Calculated properties

As2 Ba1 Sb1 (C2/m), In_Sb defect, 1 in 8
functional: mTASK
electronic density of states near the Fermi level (within about 0.4 eV): 0.133 states/eV per atom